formula & space group & case & functional & wire grid polarizer transmission (193 nm) [%] \\
\hline
orthorhombic CrVO4 & Cmcm & gap: HSE06, wavelength: 193, period: 100, width: 30, height: 300 & Meep, on r²SCAN+U with the gap of HSE06 & 6 \\